| Formula | Symmetry | Method | Result |
|---|---|---|---|
| Ba2Cu3Ge5 | Ibam | DFT (r2SCAN) | Ba 5p orbital occupancy per atom 6.0; mean energy of the filled barium 5p states measured from the Fermi level -13.37 eV; Cu 3d orbital occupancy per atom 9.7; mean energy of the filled copper 3d states measured from the Fermi level -3.19 eV; Ge 4s orbital occupancy per atom 1.6; mean energy of the filled germanium 4s states measured from the Fermi level -8.32 eV |
| BaCu2BiSb | P4/nmm | r2SCAN+rVV10 | shortest Cu–Sb bond length 2.59 Å; shortest Cu–Bi bond length 2.80 Å; shortest Ba–Cu bond length 3.44 Å |
| triclinic Rb₂Ag₂ZrTeS₃ | No. 1 | r2SCAN+rVV10 | centroid of the occupied Te 5s PDOS (E_VBM = 0) -10.23 eV; Te 5p orbital occupancy per atom 4.8; centroid of the occupied Te 5p PDOS (E_VBM = 0) -1.59 eV; S 3p orbital occupancy per atom 4.9; centroid of the occupied S 3p PDOS (E_VBM = 0) -2.37 eV |
| tetragonal Ca₄Bi₂S | No. 142 | r2SCAN+rVV10 | Bi 6s orbital occupancy per atom 1.8; centroid of the occupied Bi 6s PDOS (E_VBM = 0) -9.94 eV; Bi 6p orbital occupancy per atom 4.9; centroid of the occupied Bi 6p PDOS (E_VBM = 0) -1.36 eV; S 3p orbital occupancy per atom 5.4; centroid of the occupied S 3p PDOS (E_VBM = 0) -4.26 eV |
| tetragonal ScNb₂Pd₉ | No. 123 | DFT (r2SCAN) | EFG Vzz (Sc) 0.05 ×10²¹ V/m²; EFG asymmetry parameter η at the Sc site 0.00; magnitude of the Sc quadrupole coupling constant 0.262 MHz; highest zero-field quadrupole resonance frequency of the Sc nuclei 0.056 MHz; EFG Vzz (Nb) 1.27 ×10²¹ V/m²; EFG asymmetry parameter η at the Nb site 0.00 |
| trigonal KCaRuCl₆ | No. 163 | r2SCAN+rVV10 shifted to the HSE06 gap | refractive index extrapolated to infinite wavelength 1.77; ε∞ 3.12; 589 nm refractive index 1.83; static electronic birefringence 0.028; birefringence Δn at 589 nm 0.037; optical absorption edge at 1 μm⁻¹ (direct transitions only) 2.25 eV |
| Ti3Zn | Pm-3n | DFT (r2SCAN) | EFG Vzz (Ti) 4.52 ×10²¹ V/m²; EFG asymmetry parameter η at the Ti site 0.01; magnitude of the Ti quadrupole coupling constant 27.0 MHz; highest zero-field quadrupole resonance frequency of the Ti nuclei 5.79 MHz; EFG Vzz (Zn) -0.14 ×10²¹ V/m²; EFG asymmetry parameter η at the Zn site 0.13 |
| orthorhombic InGa₇Sn₂ | No. 65 | DFT (r2SCAN) | ε″ (interband, 0.5 eV) 196; ε″ (interband, 0.75 eV) 128; ε″ (interband, 1 eV) 82; ε″ (interband, 1.25 eV) 55; ε″ (interband, 1.5 eV) 46; ε″ (interband, 2 eV) 24 |